We ran r2SCAN meta-GGA on monoclinic Ni2PtIrSi4 (space group Pm) (uniaxial strain ∥ [001]: +1%, transverse dimensions constant) and found that its density of states within about 0.2 eV of the Fermi energy is 0.264 states/eV per atom, its ΔE vs. the undeformed cell is 1.180 meV per atom and its uniaxial normal stress (compression negative) is 2.863 GPa.

We ran PBE+D4 on SrAg4AsSb (space group R3m) and found that its density of states within about 0.2 eV of the Fermi energy is 0.145 states/eV per atom.